MgCrVO4 in Imma, No. 74 was studied in r2SCAN+U, where its cell volume per atom equals 10.5 Å³/atom.